DFT results

Sc2Zr3Ni2 [C2/m], (110) surface, 9.3 Å film by PET-OMat-S (machine-learned potential) => surface energy 1.5 J m-2
monoclinic Co5 Ir1 Ti1 V5 [Cm] by PBEsol => mean interatomic distance between titanium and its 14 nearest neighbouring atoms 2.688 Å, mean interatomic distance between vanadium and its 14 nearest neighbouring atoms 2.679 Å
orthorhombic Mg1 Pb4 S4 Se1 [Imm2] by LDA => conduction-band effective mass 0.19 m₀
CdZn3Se2Te2 [P3m1] by HSE06 => V/N 28 Å^3/atom
ScInS2 [R-3m] by PET-OMAD-S (machine-learned potential) => lowest q = 0 optical phonon frequency ν<sub>opt</sub> (minus sign if imaginary) 51.39 cm-1
vacancy-ordered double perovskite Rb2ZrCl6 [Fm-3m], neutral H interstitial, 36-atom cell by r2SCAN => highest spin magnetic moment among all atomic sites 0.353 Bohr magnetons
trigonal Hf2 Sc7 [P-31m] by PET-OMAD-S (machine-learned potential) => G<sub>H</sub> 27.28 GPa, Hill Young's modulus E<sub>H</sub> 70.83 GPa, C<sub>11</sub> 100.9 GPa, C<sub>12</sub> 40.48 GPa, C<sub>13</sub> 33.74 GPa, C<sub>33</sub> 108.5 GPa
orthorhombic Cl4 Cu2 K1 Li1 [I222] by LDA => hole effective mass m<sub>h</sub>* harmonically averaged over directions 0.926 m₀, G<sub>H</sub> 7.57 GPa, Hill Young's modulus E<sub>H</sub> 20.18 GPa, polycrystalline Poisson's ratio ν (Hill average) 0.333, longitudinal sound velocity v<sub>l</sub> (polycrystalline) 3.110 km s⁻¹
monoclinic Lu1 Si2 Y1 [Pm] by r2SCAN => bulk modulus B 97 GPa
triclinic C4 Ge5 Si7 [P1] by r2SCAN => cell parameter a 3.508 Å, lattice parameter b 6.098 Å, c-axis lattice parameter 12.46 Å
orthorhombic Cu1 Ni1 Ru1 [Imm2], (010)-oriented surface, t<sub>film</sub> = 3.6 Å by LDA => average DOS within approximately ±0.2 eV of the Fermi level 1.751 states/eV per atom, spin polarization near E<sub>F</sub> -5.94 %, highest spin magnetic moment among all atomic sites 0.383 Bohr magnetons
tetragonal Ir1 Mg6 Zn1 [I4/mmm] by TM (remark: doubtful: it includes the strain energy of another functional's geometry) => ΔE<sub>f</sub> -0.1 eV per atom